| compound | space group | system | theory | softest optical mode frequency at q = 0 (negative if unstable) [cm-1] |
|---|---|---|---|---|
| In2AsSb | P3m1 | at 1.5 GPa | GGA-PBEsol | 28.43 |
| Ta2V3C5 | P-6m2 | - | SevenNet-l3i5 (machine-learned potential) | 57.20 |
| hexagonal-diamond Ge | - | shear strain of +3.6% between the [11-20] and [0001] directions | GGA-PBEsol | 48.38 |
| HfRh3 | Pm-3m | -3.6% biaxial strain in the (001) plane, other dimensions held | GGA-PBEsol | 153.2 |